Computed values

compound & space group & system & theory & remark & result \\
\hline
Ti2Ru3Sb2 (titanium ruthenium antimonide) & R3m, #160 & neutral titanium antisite on the ruthenium site (site 2 of 3), supercell size: 28 atoms & HLE17 & - & net spin magnetic moment per cell 3.922 μB; maximum local spin moment 1.345 μB \\
beta-MoMgO4 & - & vanadium substitutional on molybdenum (site 2 of 2), 1 out of 4 & TASK & - & net spin magnetic moment per cell 1 μB; maximum local spin moment 0.444 μB \\
Cs3SO4F & P-43m, #215 & neutral oxygen interstitial, supercell size: 36 atoms & r²SCAN & - & net spin magnetic moment per cell 2 μB \\
Ba2V2O5 (barium vanadium oxide) & P4/mmm, #123 & titanium substitutional on vanadium, 1 out of 8 & r²SCAN & doubtful: the cells may be in different spin or electronic states, so their differences needn't come from the stated change & net spin magnetic moment per cell 13 μB \\
Ca2PtO4 (calcium platinum oxide) & Cmmm, #65 & neutral vacant calcium site, supercell size: 28 atoms & r²SCAN+D3(BJ) & - & net spin magnetic moment per cell 1.925 μB; maximum local spin moment 0.189 μB \\
CuBiW2O8 & P1 & V substituting for W (site 2 of 2), 1 in 8 & r²SCAN & - & net spin magnetic moment per cell 0.999 μB; maximum local spin moment 0.244 μB \\
NaRb2AsF6 & Fm-3m, #225 & cadmium substitutional on sodium, 1 out of 4 & HSE & doubtful & net spin magnetic moment per cell 0.000 μB; maximum local spin moment 0.000 μB \\
GaAl5N5P & R3 & O substituting for N (site 2 of 3), 1 in 10 & r²SCAN & - & net spin magnetic moment per cell 0.998 μB; maximum local spin moment 0.287 μB \\